Within GGA-PBE, cubic perovskite RbZnF3 (+1.5% equibiaxial strain in (111), other strain components zero) (remark: without LO-TO splitting) is found to have a highest-frequency Γ mode without LO–TO splitting of 306 cm-1.